{"formula": "Cs3BiF7", "sg": "Cm", "xc": "r2SCAN", "shortest Bi–F distance [Å]": 2.17, "shortest Cs–F distance [Å]": 2.88}
{"formula": "orthorhombic Cd2BeO3", "sg": "Cmc21, orthorhombic", "case": "Pr-on-Cd substitution, in the growth regime where the defect forms most readily", "xc": "r2SCAN with HSE06 band edges", "remark": "further charges may be stable", "E_form (E_F at midgap) [eV]": -0.66}
{"formula": "tetragonal Sc2IrCu", "sg": "P4/mmm, tetragonal", "case": "193Ir Mössbauer spectroscopy", "xc": "r2SCAN", "quadrupole splitting (QS) at the Ir site [mm/s]": -0.96, "electric field gradient V_zz at Ir [×10²¹ V/m²]": -6.22, "EFG asymmetry (Ir)": 0.00}
{"formula": "Pt on top of InGaAs2(001)", "xc": "r2SCAN with HSE06 band edges", "remark": "this method failed a lab check: a barrier's change between two contacts on one III–V crystal; this method failed a lab check: a barrier's change between two nitrides or other such compounds on Si or Ge", "φ_Bn [eV]": -0.04, "φ_Bp [eV]": 0.56}
{"formula": "melt-quenched amorphous O66.67Hf16.67Si16.67", "case": "interstitial Au, site-to-site average", "xc": "HSE06", "remark": "this method failed its lab check; a learned potential made the glass", "U_eff (q = +1) [eV]": 2.77, "U_eff (q = 0) [eV]": -0.66}
{"formula": "IrZn2Ga", "sg": "P63/mmc", "xc": "r2SCAN", "electric field gradient V_zz at Ir [×10²¹ V/m²]": -15.6, "EFG asymmetry (Ir)": 0.00, "magnitude of the Ir quadrupole coupling constant [MHz]": 308, "highest NQR transition frequency for Ir [MHz]": 154}
{"formula": "Cd4Al6O12S", "sg": "I-43m", "case": "at 300 K", "xc": "r2SCAN", "ω at 50% κ_ph accumulation (100 nm grains) [cm^-1]": 62, "ω at 90% κ_ph accumulation (100 nm grains) [cm^-1]": 293}
{"formula": "monoclinic La2SiO5", "sg": "C2/c, monoclinic", "experiment": "La2SiO5 (P21/c): optical gap = 4.94 eV (undoped, indirect-allowed Tauc plot, diffuse reflectance)", "xc": "GW (G₀W₀@r2SCAN)", "computed minimum direct band gap [eV]": 6.91, "computed E_g^SOC [eV]": 6.91, "computed lowest direct bandgap including spin-orbit interaction [eV]": 6.91}
{"formula": "La5V3O7S6", "sg": "Pmmn", "xc": "r2SCAN", "mean atoms-in-molecules (AIM) basin volume for La [Å^3]": 18.3, "mean atoms-in-molecules (AIM) basin volume for V [Å^3]": 8.7, "mean atoms-in-molecules (AIM) basin volume for O [Å^3]": 12.4, "mean atoms-in-molecules (AIM) basin volume for S [Å^3]": 24.4}
{"formula": "ZnBeSi2N4", "sg": "I-4", "case": "O on N's site, in the growth that favours it most", "xc": "r2SCAN with HSE06 band edges", "remark": "further charges may be stable", "E_form (E_F at midgap) [eV]": 0.69}
{"formula": "monoclinic Hg(NO3)(OH)", "sg": "P21/c, monoclinic", "case": "Ag-on-Hg substitution, in equilibrium with the host's decomposition products", "xc": "r2SCAN+rVV10 with HSE06 band edges", "E_form (E_F at midgap) [eV]": 0.59}
{"formula": "orthorhombic Ca5NbN4F2", "sg": "Amm2, orthorhombic", "xc": "HSE06", "computed minimum direct band gap [eV]": 1.22}
{"formula": "γ-CuI", "case": "structure from r2SCAN with the rVV10 vdW correction", "experiment": "band gap = 3.1 eV (γ, direct)", "xc": "G₀W₀@PBE", "computed bandgap energy [eV]": 2.81}
{"formula": "cubic IrAs3", "sg": "Im-3, cubic", "case": "As vacancy", "xc": "DD-RSH-CAM", "ε(1-/2-) − E_v [eV]": 0.05, "E_c − ε(1-/2-) [eV]": 0.46}
{"formula": "BaCaMgP2", "sg": "Cmc21", "xc": "HSE06 with spin–orbit coupling", "intrinsic Seebeck coefficient at 600 K [uV/K]": -283}
{"formula": "tetragonal HfZrMoPt", "sg": "P4mm, tetragonal", "xc": "r2SCAN", "electric field gradient V_zz at Pt [×10²¹ V/m²]": -29.0, "EFG asymmetry (Pt)": 0.00}
{"formula": "orthorhombic Y2Fe5Si4", "sg": "Fmmm, orthorhombic", "xc": "r2SCAN with spin–orbit coupling", "MAE density [MJ/m³]": 0.22, "anisotropy energy E_ani [meV per magnetic atom]": 0.046}
{"formula": "tetragonal TaFe2Pt9", "sg": "P4/mmm, tetragonal", "xc": "r2SCAN with spin–orbit coupling", "m_orb(Fe) for M ∥ a [μ_B]": 0.069, "Fe orbital magnetic moment (spin quantization axis along b) [μ_B]": 0.066}
{"formula": "Sr4BiO6", "sg": "R-3c", "xc": "r2SCAN", "magnetic moment [Bohr magnetons per atom]": 0.00}
{"formula": "Na2NiIrO4", "sg": "P2/m", "xc": "r2SCAN", "Weiss constant θ [K]": -24}
{"formula": "tetragonal Ti4NiAu", "sg": "P4/mmm, tetragonal", "xc": "r2SCAN with spin–orbit coupling", "m_orb(Ni) for M ∥ a [μ_B]": 0.024}
{"formula": "monoclinic HfVTe4", "sg": "P2/m, monoclinic", "xc": "r2SCAN with spin–orbit coupling", "MAE density [MJ/m³]": 0.12, "anisotropy energy E_ani [meV per magnetic atom]": 0.13}
{"formula": "monoclinic Fe6Al5Ge", "sg": "P2/m, monoclinic", "xc": "r2SCAN", "shear modulus [GPa]": 85.9, "elastic modulus (E) [GPa]": 214, "Poisson ratio": 0.24, "bulk modulus [GPa]": 137, "universal anisotropy index A^U": 0.42}
{"formula": "monoclinic ScFe2Pd8", "sg": "C2/m, monoclinic", "xc": "r2SCAN with spin–orbit coupling", "Fe orbital magnetic moment (spin quantization axis along b) [μ_B]": 0.057, "m_orb(Fe) for M ∥ [0.19 0 1] [μ_B]": 0.059}